DFT results

With DFT-PBEsol, we obtain for the trigonal Fe₃La₂(10-10) surface (space group P-3m1, #164) (t_film = 3.5 Å) a surface energy of 1.48 J/m².
With DFT-HSE06, we obtain for the (10-10) surface of MgLaCu2 (space group P63/mmc) (11.9 Å film) (remark: doubtful: it includes the strain energy of another functional's geometry) a surface energy of 1.23 J/m².
Calculations on the (100) surface of BaAlSiF (space group P4/nmm) (12.6 Å film) with PET-MAD-S 1.6 (machine-learned potential) yield a surface energy of 0.77 J/m².
With PET-OMat-S (machine-learned potential), we obtain for the monoclinic Sn₂CdPbTe₄(010) surface (space group C2/m, #12) (t_film = 6.6 Å) a surface energy of 0.30 J/m².
With DFT-HSE06, we obtain for the monoclinic cobalt digermanide(100) surface (space group C2/m, #12) (t_film = 14.4 Å) (remark: doubtful: it includes the strain energy of another functional's geometry) a surface energy of 1.18 J/m².
With DFT-r2SCAN, we obtain for the (110) surface of Cs4CrTe4 (space group I-42m) (5.3 Å film) a surface energy of 0.22 J/m².
With PET-MAD-S 1.6 (machine-learned potential), we obtain for the (110) surface of K2NaZnF6 (space group Fm-3m) (11.7 Å film) a surface energy of 0.52 J/m².
With MS-B86bl, we obtain for the hexagonal Al₃Au₂RhHf₃(10-10) surface (space group P-62m, #189) (t_film = 11.5 Å) (remark: doubtful: it includes the strain energy of another functional's geometry) a surface energy of 2.00 J/m².
With SG4, we obtain for the hexagonal YCaS₂(11-20) surface (space group P6₃/mmc, #194) (t_film = 9.7 Å) (remark: doubtful: it includes the strain energy of another functional's geometry) a surface energy of 1.04 J/m².
With optPBE-vdW, we obtain for the tetragonal NiIr₃(100) surface (space group I4/mmm, #139) (t_film = 9.4 Å) (remark: doubtful: it includes the strain energy of another functional's geometry) a surface energy of 2.82 J/m².
Calculations on the tetragonal NiMnSrAs₂(100) surface (space group I-4m2, #119) (t_film = 4.0 Å) with DFT-r2SCAN (remark: doubtful: it includes the strain energy of another functional's geometry) yield a surface energy of 0.77 J/m².
Calculations on the monoclinic SnPd₃Ag₂(010) surface (space group C2/m, #12) (t_film = 6.2 Å) with DFT-r2SCAN yield a surface energy of 1.19 J/m².